First-principles data

C interstitial near the polar-face interfaces of SiO2 on 4H-SiC, model 3, 3.6 Å into the 4H-SiC from interface 2, the C face, (000-1), of 4H-SiC against SiO2, bonded to 1 C + 3 Si at charge +2, bonded to 1 C + 3 Si at charge -2 by HSE06 (remark: one site in one model; this method missed its lab check) -> vertical transition level for charge +2 to +1 above the VBM of 4H-SiC 1.42 eV, E_rel (q: +2 → +1, after the vertical transition) 0.60 eV, vertical transition level for charge +1 to +2 above the VBM of 4H-SiC 0.15 eV, E_rel (q: +1 → +2, after the vertical transition) 0.67 eV, total mass-weighted displacement, +2/+1 1.4 amu^½ Å